Formula; Theory; Remark; Result
amorphous nickel-iridium-tantalum (52 at.% Ni, 39 at.% Ir and 9 at.% Ta); r2SCAN; a learned potential made the glass; "mass density (ρ) 15.66 g/cm3; mean coordination number ⟨r⟩ 11.9; mean bond length ⟨d⟩ 2.603 Å; energy of formation ΔEf -0.00993 eV/atom"
amorphous Ta₁₅.₉Hf₉.₆Ba₇.₆O₆₆.₈; r2SCAN; a learned potential made the glass; total dielectric constant (electronic + ionic) 16.6
amorphous tungsten-zirconium (69 at.% W and 31 at.% Zr); r2SCAN; a learned potential made the glass; "mass density (ρ) 13.96 g/cm3; mean coordination number ⟨r⟩ 12.7; mean bond length ⟨d⟩ 2.986 Å; energy of formation ΔEf 0.295 eV/atom"
amorphous arsenic-antimony-selenium-sulfur (11 at.% As, 50 at.% Sb, 23 at.% Se and 16 at.% S); r2SCAN with HSE06's shift; "a learned potential made the glass; this method failed a lab check: Tauc gap, between like materials"; calculated Tauc bandgap Eg 0.723 eV
amorphous germanium-antimony-tellurium (26 at.% Ge, 36 at.% Sb and 38 at.% Te); r2SCAN+rVV10; a learned potential made the glass; "mass density (ρ) 5.797 g/cm3; Young modulus 27.6 GPa; mean coordination number ⟨r⟩ 2.99; mean bond length ⟨d⟩ 2.775 Å; energy of formation ΔEf 0.0794 eV/atom"
amorphous Sn₂₀.₁Ga₁₁.₃Si₃.₉O₆₄.₈; r2SCAN with HSE06's shift; a learned potential made the glass; "calculated Tauc bandgap Eg 2.65 eV; refractive index at 633 nm 1.969"
amorphous Sb21Si18S61; r2SCAN+rVV10; a learned potential made the glass; "mass density (ρ) 2.948 g/cm3; Young modulus 14.5 GPa; mean coordination number ⟨r⟩ 2.59; mean bond length ⟨d⟩ 2.315 Å; energy of formation ΔEf -0.442 eV/atom"
amorphous Si₂₇.₁Ca₁₂.₈O₄₆.₃N₁₃.₈; r2SCAN; a learned potential made the glass; total dielectric constant (electronic + ionic) 8.61
amorphous Si₂₂.₆Sr₇.₄Al₇O₆₃; r2SCAN; a learned potential made the glass; total dielectric constant (electronic + ionic) 6.57
amorphous Al63Zr30Mg7 oxide; r2SCAN+rVV10; a learned potential made the glass; "mass density (ρ) 4.004 g/cm3; Young modulus 147 GPa; avg. CN of cations 5.14; mean bond length ⟨d⟩ 1.941 Å; energy of formation ΔEf -3.35 eV/atom"
amorphous Ti₃₀.₃Si₃O₆₆.₇; r2SCAN+rVV10; a learned potential made the glass; "mass density (ρ) 3.774 g/cm3; Young modulus 127 GPa; avg. CN of cations 5.50; mean bond length ⟨d⟩ 1.915 Å; energy of formation ΔEf -3.25 eV/atom"
amorphous Zn₂₃.₄Hf₁₀Zr₄.₆In₃.₈O₅₈.₂; r2SCAN; a learned potential made the glass; total dielectric constant (electronic + ionic) 15.8